First-principles data

When a substitutional N impurity complexed with a substitutional Au impurity (N_{Si}–Au_{Si}) in silicon-I (charge 0, spin 1, about C3v symmetry, nucleus: Si with 4 Si at 2.35 to 2.36 Å, 5.92 Å from the atom with the most spin, mean of 6 alike) is calculated with HSE (remark: the ground state is unsure; the isotropic part lacks core polarization), the Fermi-contact hyperfine coupling a for silicon-29 is -11.5 MHz and the axial component b of the ²⁹Si hyperfine tensor (A∥ = a + 2b) is -2.20 MHz.
When Pt on Si's site in beta-Si3N4 (P63/m) (charge +1, spin 1/2, about Cs symmetry, nucleus: Si with 4 N at 1.72 to 1.73 Å, 3.15 Å from the atom with the most spin, mean of 2 alike) is calculated with DD-PBE0 on HSE06 geometries (remark: the isotropic part lacks core polarization), the Fermi-contact hyperfine coupling a for silicon-29 is -12.9 MHz and the axial component b of the ²⁹Si hyperfine tensor (A∥ = a + 2b) is -1.62 MHz.
When Hf on Si's site next to interstitial O in alpha-quartz SiO2 (P3221) (charge -1, spin 1/2, about C1 symmetry, nucleus: Si with 4 O at 1.59 to 1.63 Å, 2.96 Å from the atom with the most spin) is calculated with PBEsol on HSE06 geometries (remark: the isotropic part lacks core polarization), the Fermi-contact hyperfine coupling a for silicon-29 is 1.35 MHz and the axial component b of the ²⁹Si hyperfine tensor (A∥ = a + 2b) is -0.41 MHz.
We ran HSE on a vacancy on the C sublattice complexed with an O-for-C substitution (V_{C}–O_{C}) in 3C-silicon carbide (F4̄3m) (3C polytype, charge +1, spin 1/2, about Cs symmetry, nucleus: Si with 4 C at 1.88 to 1.89 Å, 3.05 Å from the atom with the most spin, mean of 2 alike) (remark: the isotropic part lacks core polarization) and found that its Fermi-contact hyperfine coupling a for silicon-29 is -16.5 MHz and its axial component b of the ²⁹Si hyperfine tensor (A∥ = a + 2b) is -2.39 MHz.